Simulation summary

HfMoN2 [P-6m2], +2.25% shear strain between [11-20] and [0001] | MACE-MPA-0 (machine-learned potential) | strain energy per atom 1.784 meV per atom | shear stress σ_s 2.296 GPa
SnSSe [P63mc], -0.8% biaxial strain in the (0001) plane | GW (G₀W₀@PBE) | calculated E_g (direct) 1.494 eV
zinc-blende InSb | PET-OMat-S (machine-learned potential) | empirically estimated Vickers hardness 2.474 GPa | polycrystalline longitudinal sound velocity 3.320 km/s | shear sound speed (polycrystalline) 1.745 km/s | Debye temperature from elastic constants 175.1 K; vs experiment: Knoop hardness 2.2 GPa, longitudinal speed of sound 3.4 km/s, transverse speed of sound 1.91 km/s (293 K), Debye temperature 200 K (calorimetric, limit at 0 K)
CaIrS2O [Cmcm], at 10 GPa | MACE-MPA-0+D3(BJ) (machine-learned potential) | volume 14.6 Å³ per atom
VSnTe4 [P3m1], no spin | LDA (VWN) (remark: doubtful: it includes the strain energy of another functional's geometry) | energy difference E − E_FM (reference initialized as FM) 99.13 meV per V atom
WSTe [R3m] | TASK | calculated E_g (direct) 1.794 eV
Ba3HfSnO7 [I4mm] | PBEsol (remark: doubtful) | directionally averaged hole effective mass (harmonic mean) 1.387 m_0
GaB3N2As2 [R3m] | GFN1-xTB (tight binding) | volume 11.3 Å³ per atom
Cd6S2Se3Te [P31m], +1.2% uniaxial strain along [0001] | HSE06@PBE | calculated E_g (direct) 1.606 eV
ordered In0.5Ga0.5Se [Pm] | HSE06@PBE | calculated E_g (direct) 1.091 eV
In2GaAlS6 [P-6m2] | PBEsol | calculated E_g (direct) 0.380 eV
HfGe3O8 [Cmmm], -1.2% biaxial strain in the (001) plane | HSE06@PBE | calculated E_g (direct) 3.888 eV
K2PbO3 [Cmcm] | PBEsol | calculated E_g (direct) 1.207 eV
Ru2Co3Al5 [P-6m2] | SevenNet-0 (machine-learned potential) | polycrystalline shear modulus in the Voigt-Reuss-Hill approximation 42.33 GPa | E_Hill 112.8 GPa | C11 210.9 GPa | C12 121.3 GPa | C13 61.73 GPa | C33 142.1 GPa
BaSrZr2O6 [Amm2], +0.5% biaxial strain in the (001) plane | PBEsol | a 8.359 Å | unit cell dimension b 5.913 Å | c 5.876 Å | volumetric mass density 5.757 g/cm3 | average nearest-neighbor distance 2.218 Å | shortest Zr–X distance (X in the first shell) 2.065 Å
TiSe2, sheet | SevenNet-0 (machine-learned potential) | frequency of the lowest Γ-point optical mode (negative values denote imaginary frequencies) 98.92 cm^-1
InTe [Pnnm] | PBEsol (remark: without LO-TO splitting) | top zone-centre optical mode 183 cm^-1
TiZr2WSi4 [Pmm2] | MACE-MPA-0 (machine-learned potential) | formation energy -0.41 eV/atom
InSe, sheet | LDA | electron affinity χ 4.46 eV
Cd4SSeTe2 [P-42m] | Stillinger-Weber (force field) (remark: without LO-TO splitting) | top zone-centre optical mode 340 cm^-1
Ti2Nb3CrN6 [P3m1] | PET-OMat-S (machine-learned potential) | volume 10.2 Å³ per atom
PbSrTi2O6 [P4/mmm] | WC | calculated E_g (direct) 1.968 eV
PbTiO3 [R3m] | WC | electron effective mass 1.34 m_0
NbB2 [P6/mmm], on the lattice of VB2 | r²SCAN+rVV10 | D(E) averaged from about 0.2 eV below to about 0.2 eV above E_F 0.215 states/eV per atom | Fermi-surface average of v_F 11.19 10⁵ m/s | polycrystalline shear modulus in the Voigt-Reuss-Hill approximation 359.2 GPa | E_Hill 897.1 GPa | C11 1032 GPa | C12 312.4 GPa; vs experiment: unstrained NbB2 (ε, AlB2 type, P6/mmm): Young's modulus 637 GPa